Compound & Symmetry & System & Method & Result \\
\hline
Ti$_2$CN & R$\bar{3}$m, No. 166 & (10$\bar{1}$0) slab, 5.2 Å thin film & DFT (PBE) & vacuum work function 3.97 eV \\
ZrTiN & Pmn2$_1$, No. 31 & - & DFT-LDA & lowest optical phonon frequency at Γ (imaginary shown as negative) 61.42 cm⁻¹ \\
ScGaAl2N4 & Pm & neutral N interstitial, 32-atom cell & r2SCAN meta-GGA & net spin magnetisation per cell 1 Bohr magnetons; maximum local spin moment 0.209 Bohr magnetons \\
2H-PbI$_2$ & P$\bar{3}$m1, No. 164 & atomically thin sheet, 2 monolayers & HSE06@PBE & electron affinity 3.60 eV \\
K$_5$Sr$_2$P$_3$ & I4/mmm, No. 139 & - & r2SCAN meta-GGA & elastic constant C$_{44}$ 12.64 GPa; ν$_H$ 0.248; longitudinal sound velocity v$_l$ (polycrystalline) 4.178 km/s; isotropic aggregate V$_S$ 2.419 km/s; θ$_D$ from elastic constants 247.7 K \\
KSnO$_3$ & P4mm, No. 99 & - & SevenNet-l3i5 (machine-learned potential) & elastic constant C$_{44}$ 17.61 GPa; ν$_H$ 0.383 \\
TiMoN$_2$ & P$\bar{6}$m2, No. 187 & (11$\bar{2}$0) slab, 7.0 Å thin film & DFT (PBEsol) & DOS near E$_F$ (about ±0.2 eV) 0.649 states/eV per atom \\
ScInGa$_2$O$_6$ & Cm, No. 8 & - & SevenNet-0 (machine-learned potential) & mean atomic volume 12.5 Å³ per atom \\